cubic NaCs2SbCl6 by DFT-PBE → direction-averaged hole mass m_h (harmonic mean) 2.305 mₑ
PbHfSr2O6 in Fm-3m, 3 GPa by DFT (r2SCAN) (remark: doubtful) → direction-averaged hole mass m_h (harmonic mean) 1.241 mₑ
NbTaLi2O6 in R-3 by DFT-PBE → direction-averaged hole mass m_h (harmonic mean) 1.758 mₑ
PtSnHf2S8 in P2/m, uniaxial strain ∥ [100]: -1.6% by PBE+D3(BJ) → direction-averaged hole mass m_h (harmonic mean) 0.675 mₑ, strain-induced change in total energy 2.442 meV per atom, uniaxial stress σ (positive in tension) -2.268 GPa
Pb2TiSnO6 in P4mm, +3.6% biaxial strain in the (110) plane by DFT-PBE → direction-averaged hole mass m_h (harmonic mean) 0.646 mₑ
ordered Hf0.5Zr0.5O2 in R-3m, 3 GPa by SCAN → direction-averaged hole mass m_h (harmonic mean) 0.705 mₑ
Mg3CdZn2Se6 in P3m1 by DFT-PBE → direction-averaged hole mass m_h (harmonic mean) 0.444 mₑ
ScNaRbCsF6 in P4/nmm by DFT-PBEsol (remark: doubtful) → direction-averaged hole mass m_h (harmonic mean) 5.491 mₑ
Al2B2N3P in P-6m2 by r²SCAN+D3(BJ) → direction-averaged hole mass m_h (harmonic mean) 0.256 mₑ
InGaSSe, sheet, +0.5% biaxial strain in its plane by DFT-PBE → direction-averaged hole mass m_h (harmonic mean) 0.312 mₑ, strain-induced change in total energy 0.231 meV per atom, mean normal membrane stress (tension positive) 0.377 N/m
Na3AsSe3 in R3c by DFT (r2SCAN) → direction-averaged hole mass m_h (harmonic mean) 1.266 mₑ
ordered Ge0.25Si0.75O2 in Cmmm by PBE+D3(BJ) → direction-averaged hole mass m_h (harmonic mean) 1.289 mₑ
Cd5SeTe4 in R3m by DFT (r2SCAN) → direction-averaged hole mass m_h (harmonic mean) 0.215 mₑ
ZrK4CO6 in C2, keeping the K4TiCO6 lattice by DFT (r2SCAN) → direction-averaged hole mass m_h (harmonic mean) 3.363 mₑ
ordered Hg0.25Zn0.75S in P3m1 by DFT-PBEsol → direction-averaged hole mass m_h (harmonic mean) 0.470 mₑ
calcium carbonate (CaCO3) in Pnma, +0.8% isotropic strain within the (001) plane by SCAN (remark: doubtful) → direction-averaged hole mass m_h (harmonic mean) 2.793 mₑ